Simulation summary

Compound, Symmetry, System, Theory, Remark, Result
amorphous Hf0.5Zr0.5O2 on amorphous SiO2, -, Zr atom (bonded to 8 O at 2.05 to 2.48 Å; 2.1 Å into the amorphous Hf0.5Zr0.5O2 from the interface) in a stack, HSE06 ΔSCF, atoms' shifts narrowly missed their lab check; one small model of the interface, core-level Zr 3d binding-energy shift (relative to the mean line inside the amorphous Hf0.5Zr0.5O2) 0.38 eV
amorphous ZrO2 on amorphous Al2O3, -, Zr atom (bonded to 6 O at 2.00 to 2.73 Å; 2.0 Å from the defect's centre; 0.5 Å into the amorphous ZrO2 from the interface) at an O vacancy (charge 0; 0.6 Å into the amorphous ZrO2 from the interface) in a stack, r2SCAN ΔSCF on HSE06 geometries, atoms' shifts narrowly missed their lab check; one small model of the interface, core-level Zr 3d binding-energy shift (relative to the mean line inside the amorphous ZrO2 without the defect) -0.53 eV
monoclinic ZrO2, "P21/c, no. 14", "pair made of the H interstitial and an O vacancy (H_{i}–V_{O}), charge +1, on the O site with 3 Zr at 2.05 to 2.16 Å, atom: Zr with 6 O at 2.04 to 2.19 Å and 1 H at 2.18 Å, 2.1 Å from the defect", HSE06 ΔSCF on r2SCAN geometries, "such values missed their lab check, which had only other elements; the H fills the vacancy", core-level Zr 3d binding-energy shift (relative to the perfect crystal) 0.35 eV
HfZrO4, Pc, "N on O's site next to a vacancy of O, polar orthorhombic phase, Hf and Zr in alternate (001) planes, charge +1, on the O site with 2 Hf at 2.04 to 2.13 Å and 1 Zr at 2.17 Å and the O site with 2 Hf at 2.13 to 2.25 Å and 2 Zr at 2.13 to 2.26 Å, atom: Zr with 5 O at 2.06 to 2.17 Å and 1 N at 2.13 Å, 2.1 Å from the defect", PBEsol ΔSCF on r2SCAN geometries, "such values missed their lab check, which had only other elements", core-level Zr 3d binding-energy shift (relative to the perfect crystal) -0.24 eV
"MIM structure with a monoclinic ZrO2(010) dielectric, TiN(001) electrodes and 5.5 × 10¹⁴ cm⁻² of excess O", -, Zr atom (bonded to 8 O at 2.10 to 2.53 Å; 3.2 Å from the defect's centre; 3.0 Å into the monoclinic ZrO2(010) from the electrode's outer plane) at H on O's site (2.0 Å into the monoclinic ZrO2(010) from the electrode's outer plane) in a stack, PBEsol ΔSCF on r2SCAN geometries, "atoms' shifts narrowly missed their lab check; one small model of the interface; includes a wider rearrangement of the stack; atoms move off their sites; without the defect, a final state screened by an electron from the metal, up to 1 eV under the poorly screened one; a final state screened by an electron from the metal, up to 1 eV under the poorly screened one", core-level Zr 3d binding-energy shift (relative to the same atom without the defect) 0.18 eV; initial-state part of the Zr 3d shift (relative to the same atom without the defect) 0.26 eV; final-state (screening) part of the Zr 3d shift (relative to the same atom without the defect) -0.08 eV
amorphous ZrO2 on amorphous SiO2, -, Zr atom (bonded to 7 O at 2.03 to 2.23 Å; 6.2 Å into the amorphous ZrO2 from the interface) in a stack, r2SCAN ΔSCF on HSE06 geometries, atoms' shifts narrowly missed their lab check; one small model of the interface, core-level Zr 3d binding-energy shift (relative to the mean line inside the amorphous ZrO2) -0.02 eV
α-quartz SiO2, "P3221, no. 154", "pair made of the F interstitial and Zr replacing Si (F_{i}–Zr_{Si}), charge -1, atom: Zr with 4 O at 1.97 to 2.02 Å and 1 F at 2.01 Å, part of the defect", HSE06 ΔSCF on r2SCAN geometries, "such values missed their lab check, which had only other elements", core-level Zr 3d binding-energy shift (relative to Zr on Si's site at charge 0) -1.29 eV
ZrO2/SiO2 (IL)/Si(001), -, Zr atom (bonded to 7 O at 1.96 to 2.41 Å; 0.3 Å into the amorphous SiO2 from the SiO2/ZrO2 interface nearest the channel's lower face) in a stack, PBEsol ΔSCF on HSE06 geometries, atoms' shifts narrowly missed their lab check; one small model of the interface; a final state kept from drawing electrons into an empty level; includes this model's interface dipole, core-level Zr 3d binding-energy shift (relative to the mean line inside the amorphous ZrO2) 0.14 eV; initial-state part of the Zr 3d shift (relative to the mean line inside the amorphous ZrO2) -0.06 eV; final-state (screening) part of the Zr 3d shift (relative to the mean line inside the amorphous ZrO2) 0.20 eV